CoNiSn3 in P3m1, (0001) surface; r²SCAN (remark: on the first side of (0001), S next to Sn, H to Co); r2SCAN activation energy for dissociation of adsorbed H2S: 0.55 eV; energy barrier for dissociating gaseous H2S on the surface (r²SCAN): 0.46 eV; E_ads(dissociated H2S, adjacent fragments, r2SCAN): -0.51 eV; energy of the H2S dissociation transition state with the r2SCAN functional: 0.46 eV